DFT results

We ran DFT (PBE) on ordered Hf0.5Zr0.5NbS4 (space group C2/m, No. 12) and found that its near-Fermi-level density of states (DOS, window half-width ≈ 0.4 eV) is 0.391 states/eV per atom.
When alpha-GeTe (space group R3m) (+1.6% biaxial strain in the (11-20) plane, other dimensions held) is calculated with PET-OMat-S (machine-learned potential), the E(ε) − E(0) is 2.965 meV atom⁻¹ and the average in-plane stress (tensile positive) is 1.022 GPa.